Simulation summary

1. ordered Hg$_{0.5}$Zn$_{0.5}$Te (P3m1): DFT (PBEsol) formation energy per atom -0.24 eV/atom
2. rhombohedral KSe<sub>3</sub>Br (R3m, no. 160): DFT (PBE) formation energy per atom -0.40 eV/atom
3. LaRhSi3 (I4mm): MACE-MPA-0 (machine-learned potential) formation energy per atom -0.85 eV/atom
4. Ga$_{6}$Y (Pm-3m): TPSS formation energy per atom 0.45 eV/atom